Within PET-OMAD-S (machine-learned potential), B19 VPt (+4.5% strain along [001], no Poisson relaxation) (remark: without LO-TO splitting) is found to have a highest Γ-point phonon frequency of 233 cm^-1.